DFT results

r2SCAN+rVV10 gives trigonal K3 O6 Rb1 Se2 in P-3 a density ρ of 3.27 g cm⁻³, a decomposition energy (negative if stable) of 14 meV/atom and a cohesive energy of the solid of 3.81 eV atom⁻¹.
r²SCAN predicts that a cubic Bi1 Pt1 S1(1 1 0) slab in P2$_{1}$3 has a work function of 4.95 eV.
r²SCAN predicts that Rb2Ga4O7 in P-31m has a density ρ of 5.82 g cm⁻³, a decomposition energy (negative if stable) of 30 meV/atom and a cohesive energy of the solid of 4.54 eV atom⁻¹.
r2SCAN+rVV10 gives a tetragonal Ba1 Sb1 Tl2(1 0 3) slab in P4mm a surface formation energy of 0.55 J m⁻².
r²SCAN predicts that a cubic Al1 O4 V2(1 0 3) slab in Fd-3m has a surface formation energy of 1.94 J m⁻².
HSE06 predicts that tetragonal Ac1 Bi1 Te1 in I4/mmm has a theoretical E$_{gap}$ of 0.00 eV.
r²SCAN predicts that orthorhombic B6 Fe2 Y1 in Immm has an enthalpy of formation of -0.45 eV atom⁻¹.
r²SCAN gives monoclinic B1 Cu2 Ga1 O5 in P2$_{1}$/c a density ρ of 5.57 g cm⁻³ and a cohesive energy of the solid of 5.02 eV atom⁻¹.